Task: estimate the DFT (PBE) result for the (1 0 0) surface plane of ε-dititanium nitride (7.4 Å film).
Answer: density of states within about 0.2 eV of the Fermi energy 1.204 states/eV per atom

Q: What does DFT (PBE) give for a neutral In-on-Al antisite (site 2 of 2) in Al2GaInO6 (space group R3) (40-atom cell)?
A: The calculated max. energy gap near E_F is 2.932 eV and the calculated gap between the highest occupied and lowest unoccupied levels is 2.932 eV.

Q: What does DFT (PBEsol) give for titanium monosulfide (TiS) (space group P-6m2)?
A: The Fermi velocity averaged over the Fermi surface is 2.180 10⁵ m/s.

Q: What does DFT (PBE) give for the (010) surface of SiC (space group Cm) (7.0 Å film)?
A: The vacuum work function is 4.73 eV.
In the lab, SiC (phase not stated) shows a work function of 3.5 eV (apparent (Richardson) work function, thermionic emission).

Q: What does AM05 give for the (11-20) surface plane of hexagonal cesium magnesium chloride (14.9 Å film)?
A: The ionization potential is 6.57 eV.

Q: What does PET-OMat-S (machine-learned potential) give for AlGaNP (space group P3m1)?
A: The V/N is 15.4 Å³/atom.

Task: estimate the r2SCAN meta-GGA result for the (110) surface of Nb2WCrN2 (space group P4mm) (8.7 Å film) (remark: doubtful).
Answer: vacuum work function 3.79 eV

Task: estimate the HSE03 result for AlSc3YN5 (space group Cm).
Answer: calculated bandgap energy 0.83 eV

Task: estimate the DFT-LDA result for SnGe7 (space group R3m).
Answer: density of states within about 0.4 eV of the Fermi energy 0.065 states/eV per atom

Q: What does rev-vdW-DF2 give for a sheet of AgPb4O4Cl (space group P4/n) (2 layers)?
A: The calculated bandgap energy is 2.55 eV.

Q: What does DFT (PBEsol) give for P incorporated on the Pb sublattice in Ge2PbC3 (space group P3m1) (1 in 4)?
A: The cell parameter a is 2.940 Å, the mean separation between the doped site and its nearest neighbour (NN) is 1.871 Å and the per-atom volume change ΔV/V_0 is -4.007 %.

Q: What does HSE06@PBE give for the (1 0 0) surface plane of ZnMg2O3 (space group C2/m) (6.4 Å film)?
A: The ionization potential is 6.56 eV.